GGA-PBEsol predicts that GeNiSi [F-43m] has a resistivity ρ at 300 K of 11 μΩ·cm.

HSE06 hybrid DFT predicts that CaCu4In [F-43m] has a computed band-gap energy of 0.0 eV.

r2SCAN meta-GGA gives CaRhSn [P4/nmm] a formation energy per atom of -0.7 eV atom⁻¹.

SG4 predicts that MgMoPd6 [P4/mmm] has a cell volume per atom of 15 Å3/atom.

r2SCAN+D3(BJ) gives AlIn3N5Sc [R3m] (ε_[1-100] = +1%, uniaxial) a total energy per atom referenced to zero strain of 0.716 meV atom⁻¹ and a uniaxial stress (tension positive) of 1.630 GPa.

PET-OMAD-S (machine-learned potential) predicts that As2BiIn4N [R3m] has a formation energy per atom of 0.1 eV atom⁻¹.

GGA-PBEsol gives O7Sb2Sc2Sr [R32] a bulk elastic modulus of 41 GPa.

PET-OMat-S (machine-learned potential) gives AlIn5P6 [P-4m2] a C44 of 44.30 GPa, a ν (Hill average) of 0.271, a HV (empirical estimate) of 5.053 GPa, a longitudinal sound velocity vl (polycrystalline) of 4.982 km s⁻¹, a polycrystalline transverse sound velocity of 2.793 km s⁻¹ and a Debye temperature ΘD from the average sound velocity of 314.9 K.

r2SCAN+D3(BJ) gives Mg3SeTe2 [Immm] a softest optical mode frequency at q = 0 (negative if unstable) of 66.75 cm⁻¹.

HSE06 hybrid DFT gives HfPdAgSi2 [I-4m2] a D(E) averaged from about 0.2 eV below to about 0.2 eV above EF of 0.230 states/eV per atom.

rigid-ion Morse (force field) gives B-type Sc2O3 [C2/m] (+1.5% uniaxial strain along [001], other dimensions held) a total energy per atom referenced to zero strain of 3.154 meV atom⁻¹ and a uniaxial stress (tension positive) of 5.743 GPa.

HSE06+D3(BJ) predicts that ZrSe3 (zirconium triselenide) [P2_1/m] (ε_[010] = +2%, uniaxial) has a softest optical mode frequency at q = 0 (negative if unstable) of 48.77 cm⁻¹.

DD-r2SCANH gives Ag3Au3NbS8Ta [C222] a computed band-gap energy of 2.3 eV.

GFN1-xTB (tight binding) gives BIn3P4 [P-4m2] a C44 of 29.20 GPa, a ν (Hill average) of 0.356, a HV (empirical estimate) of 3.919 GPa, a longitudinal sound velocity vl (polycrystalline) of 5.143 km s⁻¹, a polycrystalline transverse sound velocity of 2.432 km s⁻¹ and a Debye temperature ΘD from the average sound velocity of 287.9 K.

GGA-PBEsol gives B3N5Sc2 [Imm2] a bulk elastic modulus of 260 GPa.

HSE03 gives MoTi [Fd-3m] a computed band-gap energy of 0.0 eV.

vdW-DF3-opt1 predicts that GeSSeSn [Cm] has a cell volume per atom of 23 Å3/atom.

GGA-PBEsol predicts that CoFe2Ni5 [P2/m] has a formation energy per atom of -0.1 eV atom⁻¹.

HSEsol+SOC predicts that PdTa2 [P4/nmm] (under +0.75% shear between [001] and [100]) has a D(E) averaged from about 0.2 eV below to about 0.2 eV above EF of 0.644 states/eV per atom, a total energy per atom referenced to zero strain of 0.303 meV atom⁻¹ and a shear stress of 0.776 GPa.

r2SCAN meta-GGA predicts that CdO3Zn2 [Cmc2_1] has a computed band-gap energy of 0.7 eV.

GGA-PBEsol gives CaNb2O6 (calcium metaniobate) [C2/m] a softest optical mode frequency at q = 0 (negative if unstable) of 139.7 cm⁻¹, a ⟨ε∞⟩ of 4.290 and a static refractive index n(0) averaged over directions of 2.071. As measured, CaNb2O6 (fersmite, Pbcn) has a refractive index of 2.18 (single crystal, greatest principal value).

HSE06 hybrid DFT predicts that MgCN2 (magnesium cyanamide) [R-3m] ((0001)-plane biaxial strain: +0.75%) has a cell volume per atom of 11 Å3/atom.

HISS predicts that Sr2CuO3 [Immm] (+1% uniaxial strain along [001]) has a D(E) averaged from about 0.2 eV below to about 0.2 eV above EF of 0.084 states/eV per atom, a total energy per atom referenced to zero strain of 0.758 meV atom⁻¹ and a uniaxial stress (tension positive) of 1.705 GPa.

DFT-LDA gives Cs2GaInSe4 [C2] a formation energy per atom of -0.9 eV atom⁻¹.